First-principles data

TaAgF6 (R-3m)
functional: SevenNet-l3i5 (machine-learned potential)
min. optical phonon freq. at Γ (imag. as negative): -29.12 cm-1